PBEsol run on AlB₂N₂P (I-4m2) finished: arithmetic mean of the Voigt and Reuss shear moduli = 165.4 GPa, Young's modulus (Voigt–Reuss–Hill average) = 395.3 GPa, c11 = 468.8 GPa, c12 = 34.16 GPa
PET-OMat-S (machine-learned potential) run on Ga₄NiCo₂Ir (R-3m) finished: arithmetic mean of the Voigt and Reuss shear moduli = 26.50 GPa, Young's modulus (Voigt–Reuss–Hill average) = 75.39 GPa, c11 = 239.9 GPa, c12 = 132.2 GPa, c13 = 113.0 GPa, c33 = 264.4 GPa
PET-OMAD-S (machine-learned potential) run on HgZnCd₄Te₆ (P1) finished: arithmetic mean of the Voigt and Reuss shear moduli = 14.60 GPa, Young's modulus (Voigt–Reuss–Hill average) = 39.17 GPa, maximum zone-centre vibrational frequency of the computational cell = 170.1 cm-1, ΔE_mix vs. Cc Cd₂HgTe₃ and Cc Cd₂ZnTe₃ = 2.008 meV/atom, Voigt-Reuss-Hill Poisson ratio ν_VRH = 0.341, longitudinal wave velocity of the polycrystalline aggregate = 3.132 km/s
PET-OMat-S (machine-learned potential) run on ordered Ta₂Se₁.₅S₁.₅ (Pm) finished: arithmetic mean of the Voigt and Reuss shear moduli = 45.06 GPa, Young's modulus (Voigt–Reuss–Hill average) = 114.5 GPa, maximum zone-centre vibrational frequency of the computational cell = 381.5 cm-1, Voigt-Reuss-Hill Poisson ratio ν_VRH = 0.270, longitudinal wave velocity of the polycrystalline aggregate = 3.968 km/s, isotropic aggregate VS = 2.226 km/s
MACE-MPA-0 (machine-learned potential) run on Sr₄Ba₂Te₅S (P-1) finished: arithmetic mean of the Voigt and Reuss shear moduli = 21.42 GPa, Young's modulus (Voigt–Reuss–Hill average) = 53.21 GPa, maximum zone-centre vibrational frequency of the computational cell = 167.0 cm-1, ΔE_mix vs. C2/c BaSr₂S₃ and C2/c BaSr₂Te₃ = 19.43 meV/atom, Voigt-Reuss-Hill Poisson ratio ν_VRH = 0.242, longitudinal wave velocity of the polycrystalline aggregate = 3.672 km/s
PET-OMat-S (machine-learned potential) run on Cr₂MnAg₂S₆ (C2/m) finished: arithmetic mean of the Voigt and Reuss shear moduli = 18.08 GPa, Young's modulus (Voigt–Reuss–Hill average) = 47.60 GPa, Voigt-Reuss-Hill Poisson ratio ν_VRH = 0.316, longitudinal wave velocity of the polycrystalline aggregate = 4.034 km/s, isotropic aggregate VS = 2.091 km/s, Debye temperature ΘD from the average sound velocity = 253.8 K
SevenNet-0 (machine-learned potential) run on ordered BaInAs₀.₇₅P₀.₂₅ (Pm) finished: arithmetic mean of the Voigt and Reuss shear moduli = 11.62 GPa, Young's modulus (Voigt–Reuss–Hill average) = 30.74 GPa, maximum zone-centre vibrational frequency of the computational cell = 182.8 cm-1, ΔE_mix vs. Pnma BaInP and Pnma BaInAs = 1.123 meV/atom, Voigt-Reuss-Hill Poisson ratio ν_VRH = 0.323, longitudinal wave velocity of the polycrystalline aggregate = 2.893 km/s
PET-OMat-S (machine-learned potential) run on Ru4Ir3RhCo6 (Pm) finished: arithmetic mean of the Voigt and Reuss shear moduli = 135.3 GPa, Young's modulus (Voigt–Reuss–Hill average) = 338.2 GPa, maximum zone-centre vibrational frequency of the computational cell = 258.0 cm-1, ΔE_mix vs. R3m Ru₂Rh₂Co₃ and R3m Ru₂Ir₂Co₃ = -1.227 meV/atom, Voigt-Reuss-Hill Poisson ratio ν_VRH = 0.250, longitudinal wave velocity of the polycrystalline aggregate = 5.556 km/s